Computed values

Formula	Symmetry	Case	Theory	Result
TaMoReS6	Cm	two-dimensional (2D) nanosheet, 2-layer	HSE06+D3	calculated E_g 1.44 eV
Pb2CdI6	P-31m	two-dimensional (2D) nanosheet, 1L	HSE12	calculated E_g 3.64 eV
Re2SSeTe2	P-1	two-dimensional (2D) nanosheet, 1L	r²SCAN	ionization energy 5.14 eV
Ta2Nb2Ru	I4/mmm	-	PBEsol	formation energy -0.22 eV/atom